Simulation summary

## KCuSe (P63/mmc)
r²SCAN+rVV10 results
largest principal value of the r2SCAN BTE lattice thermal conductivity tensor at 300 K: 4.05 W/(m K)

## cubic NiAl$_{2}$ (Fm$\bar{3}$m)
r²SCAN results
heat of formation: -0.45 eV per atom

## tetragonal Cu$_{2}$BeGeTe$_{4}$ (I$\bar{4}$), (100)-oriented surface
r²SCAN+rVV10 results
E$_{surf}$: 0.75 J/m2

## SrSc2F8 (C2/m), (001) surface
r²SCAN results
E$_{surf}$: 0.57 J/m2

## orthorhombic ErYAl$_{2}$O$_{6}$ (Pmc2$_{1}$)
Boltzmann equation in the hybrid HSE06 results
off-diagonal share of the lattice thermal conductivity at 300 K in an HSE06 BTE calculation: 6.69 %
HSE06 Boltzmann-transport lattice thermal conductivity anisotropy (highest/lowest direction) at 300 K: 1.15
min. principal κ$_{L}$ (300 K, BTE, HSE06): 8.14 W/(m K)
mean relative phonon linewidth at 300 K (BTE, HSE06): 1.58 %
HSE06 lattice thermal conductivity κ$_{lat}$ at 300 K, averaged over x, y and z: 8.9 W/(m K)

## Nb4Re2N (Fd-3m)
r²SCAN results
heat of formation: -0.45 eV per atom

## rhombohedral Ba$_{3}$CaO$_{4}$ (R$\bar{3}$c)
r²SCAN results
mass per unit volume: 5.36 g/cm^3
signed distance to the hull of all other phases (positive above): 252 meV atom⁻¹
cohesive energy of the solid: 5.07 eV per atom

## rhombohedral GeSbTe$_{3}$ (R3m)
Eliashberg theory (on r²SCAN's linear response, with PBEsol's spin-orbit correction) results
γ (r2SCAN, with SOC correction if any): 9.28 mJ/(mol K²)
anisotropic Eliashberg T$_{c}$ (r2SCAN, with any spin-orbit correction): 1.2 K
total EPC strength: 0.59
T$_{c}$ (isotropic Migdal–Eliashberg): 1.1 K
clean-limit London penetration depth (r2SCAN, with any spin-orbit correction): 71 nm
clean-limit coherence length (r2SCAN, with any SOC correction): 434 nm